Computed values

compound & symmetry & method & B_0 [GPa] \\
\hline
BaSrYTaO6 & P21, no. 4 & r²SCAN & 146 \\